PBE+D3(BJ) gives neutral antisite indium on the aluminum sublattice (In_Al) in InGaAl₂N₄ (P4̄2m) (32-atom simulation cell, with respect to the elemental phases) a formation energy of 3.15 eV. In the lab, SnO (P4/nmm) shows an ionisation energy of 4.65 eV (film, p-type, measured in air, photoelectron spectroscopy in air). HSE06@PBE gives an ultrathin sheet of SnO (Pmn2₁) (3-layer stack) an ionization potential of 5.59 eV. GGA-PBEsol gives BaPbZrNbO₆ (I4/mmm) (remark: doubtful: the cell and its end members may not have kept one structure) an energy of mixing from BaPbNb2O6 and BaPbZr2O6 in the P4/mmm structure of 14.33 meV/atom. DFT-LDA gives Bi₂Sb₄Te₉ (C2/m) (remark: doubtful: it includes the strain energy of another functional's geometry) a formation energy of -0.15 eV per atom.